crystal; case; method; remark; result
low-density a-InGaZnO4 (ρ = 5.53 g/cm³); "O atom (neighbours Zn at 2.00 Å (which has 4 O), Zn at 2.15 Å (3 O), In at 2.15 Å (5 O), In at 2.25 Å (5 O); 2.05 Å from the defect) at an O vacancy holding one H (charge -1; as H on metal; the missing O was bonded to 2 In and 1 Zn; nearest metals In at 2.0 Å, In at 2.1 Å, Zn at 2.7 Å, Zn at 3.5 Å and In at 3.6 Å)"; DFT-r2SCAN; "such values missed their lab check; a learned potential made the glass; it may ionize in a larger cell; metals trap two of the electrons, and in HSE06 such forms are almost never as stable as charge +1"; "¹⁷O quadrupolar coupling constant C_Q -2.93 MHz; asymmetry ηQ of the quadrupole coupling tensor 0.28"
a-In–Ga–Zn–O with cation ratio In:Ga:Zn = 5:1:3; "O atom (bonded to 1 In and 3 Zn; 2.66 Å from the defect) at interstitial H (charge +1; as a hydroxyl; nearest metals Zn at 2.3 Å, In at 2.6 Å, In at 2.7 Å, In at 2.7 Å and Zn at 3.0 Å)"; HSE06 on r²SCAN geometries; "such values missed their lab check; a learned potential made the glass"; ¹⁷O quadrupolar coupling constant C_Q -2.55 MHz